Calculated properties

Q: What does r²SCAN+rVV10 give for C38H24Co2N6O10 (space group P-1, No. 2)?
A: The hole effective mass at 5° from [111] is 45 m_0.

Q: What does r2SCAN give for lithium thallium palladium oxide (Li3Tl3PdO8) (space group R-3m, No. 166)?
A: The hole eff. mass (ab plane) is 2.6 m_0 and the m_h* along c is 2.2 m_0.

Q: What does r²SCAN+rVV10 give for potassium aluminum antimonide (K3Al2Sb3) (space group Cmcm, No. 63)?
A: The m_h* along c is 0.29 m_0, the hole mass along the b-axis is 1.1 m_0 and the hole effective mass along the a axis is 2.9 m_0.

Task: estimate the r²SCAN+U+rVV10 result for CsCoAsCl6 (space group C2).
Answer: hole mass along the b-axis 4.6 m_0, hole effective mass along [10−1] 5.5 m_0 and hole effective mass at 13° from [101] 8.8 m_0

Q: What does r2SCAN give for LiS4ScTe (space group Imma, No. 74)?
A: The m_h* along c is 0.25 m_0, the hole effective mass along the a axis is 0.68 m_0 and the hole mass along the b-axis is 1.0 m_0.

Task: estimate the r²SCAN+rVV10 result for lead indium aluminum chloride (PbInAlCl6) (space group P312, No. 149).
Answer: hole eff. mass (ab plane) 1.2 m_0 and m_h* along c 0.82 m_0

Task: estimate the r2SCAN result for BrF6Rb (space group R-3m, No. 166).
Answer: hole eff. mass (ab plane) 9.7 m_0 and m_h* along c 3.6 m_0

Task: estimate the r²SCAN+U result for AgMo3O4(PO4)3 (space group P-1).
Answer: valence-band hole effective mass at an angle of 30° to the reciprocal axis a* 31 m_0 and effective mass of holes at 29° to the ac-plane normal 49 m_0

Task: estimate the r²SCAN+rVV10 result for potassium lithium vanadium selenide (K2LiVSe4) (space group Fddd, No. 70).
Answer: hole effective mass along the a axis 0.90 m_0 and hole mass along the b-axis 1.1 m_0

Q: What does r²SCAN+U give for LiNbO3-type FeO3Sc?
A: The hole eff. mass (ab plane) is 8.4 m_0 and the m_h* along c is 3.0 m_0.

Task: estimate the r2SCAN result for rubidium silver scandium fluoride (Rb2AgSc3F12) (space group R-3m, No. 166).
Answer: hole eff. mass (ab plane) 40 m_0 and m_h* along c 16 m_0

Q: What does r2SCAN give for lithium rhodium oxide (Li3RhO4) (space group C2/m, No. 12)?
A: The hole mass along the b-axis is 0.97 m_0, the hole effective mass along the a axis is 5.5 m_0 and the effective hole mass along the ab-plane normal is 43 m_0.